Computed values

Calculations on the NaCl-type HoS(100)/rhombohedral RbHoS2(10-11) contact with r²SCAN+rVV10 with HSE06 band edges (remark: this method failed a lab check: a barrier's change between two metals on one substrate; 4f levels left out) yield an electron barrier of 0.09 eV and a hole barrier of 3.07 eV. With r²SCAN with HSE06 band edges, we obtain for VB2 on top of GaN(000-1) (remark: this method failed its lab check) an electron barrier of 0.77 eV and a hole barrier of 2.39 eV. Calculations on I4/mcm CuAl2(101) on Pnma YScO3(001) with r²SCAN+rVV10 with HSE06 band edges (remark: this method failed a lab check: a barrier's change between two metals on one substrate) yield an electron barrier of 2.01 eV and a hole barrier of 4.29 eV. Calculations on the monoclinic Pt3Si(11-1)/orthorhombic InSbS3(001) contact with r²SCAN+rVV10 with HSE06 band edges (remark: this method failed a lab check: a barrier's change between two metals on one substrate) yield an electron barrier of 0.66 eV and a hole barrier of 1.49 eV. With r²SCAN with HSE06 band edges, we obtain for Ir2Si on top of N-terminated diamond(111) (remark: this method failed its lab check) an electron barrier of 0.73 eV and a hole barrier of 4.57 eV. Calculations on YIn on top of SiGe(110) with r²SCAN with HSE06 band edges (remark: this method failed its lab check) yield an electron barrier of 0.67 eV and a hole barrier of 0.36 eV. With r²SCAN+rVV10 with HSE06 band edges, we obtain for the cubic CoGa(110)/cubic K2Se(110) contact (remark: this method failed a lab check: a barrier's change between two metals on one substrate) an electron barrier of 1.28 eV and a hole barrier of 1.68 eV. Calculations on Al on top of ZnO(0001) with r²SCAN with HSE06 band edges (remark: this method failed its lab check) yield an electron barrier of -0.17 eV and a hole barrier of 2.67 eV. In experiments on Al on ZnO, the Schottky barrier for electrons is 0 eV (single crystal, nonpolar face, vacuum-cleaved). Calculations on the hexagonal LaCu2(0001)/rhombohedral Al2O3(0001) contact with r²SCAN+rVV10 with HSE06 band edges (remark: this method failed a lab check: a barrier's change between two metals on one substrate) yield an electron barrier of 2.56 eV and a hole barrier of 5.64 eV. Calculations on the interface between a-Si0.8Ga0.2O1.9 and Ge with r²SCAN with hybrid band edges (remark: a learned potential made the glass; this method failed its lab check) yield an electron barrier of 3.318 eV and a hole barrier of 4.284 eV. With r²SCAN with HSE06 band edges, we obtain for Ca on top of O-terminated diamond(100) (remark: this method failed its lab check) an electron barrier of 4.34 eV and a hole barrier of 0.96 eV. With r²SCAN+rVV10 with HSE06 band edges, we obtain for the hexagonal AlB2(10-11)/orthorhombic Sc2Te3(001) contact (remark: this method failed a lab check: a barrier's change between two metals on one substrate) an electron barrier of 0.11 eV and a hole barrier of 0.22 eV.